Computed values

r²SCAN-D4//ωB97X-D3(BJ) predicts that the protolytic ligand substitution of RuF₅(g) with HN(CH₃)₂(g) that produces Ru(N(CH₃)₂)F₄(g) and releases HF(g) (remark: the same calculation in ωB97M-V missed its lab check on activation energies; spin-contaminated) has a doublet TS enthalpy relative to isolated reactants (T = 298 K) of -59.8 kJ mol⁻¹.
r²SCAN-D4//ωB97X-D3(BJ) gives the insertion NiCl₂(g) + SiF₂(g) → Ni(SiClF₂)Cl(g) (remark: the same calculation in ωB97M-V missed its lab check on activation energies; spin-contaminated) an enthalpy barrier at 298 K with respect to the free reactants on the singlet potential energy surface of 3.2 kJ mol⁻¹.
PBE0-D3(BJ)//ωB97X-D3(BJ) gives the abstraction Ga(C₂H₅)₃(g) + O(g) → Ga(C₂H₄)(C₂H₅)₂(g) + OH(g) (remark: the same calculation in ωB97M-V missed its lab check on activation energies; the saddle lies below the separated products) a transition-state enthalpy relative to the separated reactants at 298 K for the triplet pathway of -118.0 kJ mol⁻¹.
ωB97M-V//ωB97X-D3(BJ) predicts that the gas-phase ligand exchange Cu(iPr-amd) + SiCl4 → CuCl + SiCl3N(C(CH3)(NCH(CH3)2))(CH(CH3)2) (iPr-amd: N,N'-diisopropylacetamidinate) (remark: not checked against measurements) has an enthalpy barrier at 298 K with respect to the free reactants on the singlet potential energy surface of -5.1 kJ mol⁻¹.
ωB97M-V//ωB97X-D3(BJ) predicts that the WO₂Cl + SiCl₄ abstraction channel of the gas-phase WO₂Cl₂ + SiCl₃ reaction (remark: this method missed its lab check on activation energies; strong spin-orbit coupling is left out) has a doublet TS enthalpy relative to isolated reactants (T = 298 K) of 10.5 kJ mol⁻¹.
CCSD(T)//ωB97X-D3(BJ) predicts that the gas-phase reaction Sn(CH₃)₄ + HCl → Sn(CH₃)₃Cl + CH₄ (remark: the same calculation in ωB97M-V missed its lab check on activation energies; its basis overbinds saddles with such heavy atoms, so the barrier is probably too low) has an enthalpy barrier at 298 K with respect to the free reactants on the singlet potential energy surface of 92.3 kJ mol⁻¹.
PW6B95-D3(BJ)//ωB97X-D3(BJ) predicts that the gas-phase reaction WH₂Cl₃ + H₂ → WH₃Cl₂ + HCl (remark: the same calculation in ωB97M-V missed its lab check on activation energies; the saddle lies below the separated products; a structure keeps a stray imaginary mode; strong spin-orbit coupling is left out) has a doublet TS enthalpy relative to isolated reactants (T = 298 K) of 95.8 kJ mol⁻¹.
PW6B95-D3(BJ)//ωB97X-D3(BJ) gives the gas-phase reaction Mo(OH)₃Cl₂ + H₂O → Mo(OH)₄Cl + HCl (remark: the same calculation in ωB97M-V missed its lab check on activation energies) a doublet TS enthalpy relative to isolated reactants (T = 298 K) of 19.4 kJ mol⁻¹.
PW6B95-D3(BJ)//ωB97X-D3(BJ) gives the gas-phase reaction WO(OH)₂Cl₂ + H₂O → WO(OH)₃Cl + HCl (remark: the same calculation in ωB97M-V missed its lab check on activation energies; the saddle lies below the separated products) an enthalpy barrier at 298 K with respect to the free reactants on the singlet potential energy surface of 4.9 kJ mol⁻¹.
PW6B95-D3(BJ)//ωB97X-D3(BJ) gives the gas-phase reaction Ni(CH₂CHCH₂)₂ + CH₃SH → Ni(CH₂CHCH₂)(CH₃S) + CH₃CHCH₂ (remark: the same calculation in ωB97M-V missed its lab check on activation energies) an enthalpy barrier at 298 K with respect to the free reactants on the singlet potential energy surface of 31.5 kJ mol⁻¹.
ωB97M-V//ωB97X-D3(BJ) gives the gas-phase abstraction Cu(P(CH3)3)(acac) + NH2 → Cu(P(CH2)(CH3)2)(acac) + NH3 (acac: acetylacetonate) (remark: this method missed its lab check on activation energies) a doublet TS enthalpy relative to isolated reactants (T = 298 K) of -19.2 kJ mol⁻¹.
PW6B95-D3(BJ)//ωB97X-D3(BJ) gives the gas-phase protolysis W(OH)F5 + H2O → W(OH)2F4 + HF (remark: the same calculation in ωB97M-V missed its lab check on activation energies) an enthalpy barrier at 298 K with respect to the free reactants on the singlet potential energy surface of 61.2 kJ mol⁻¹.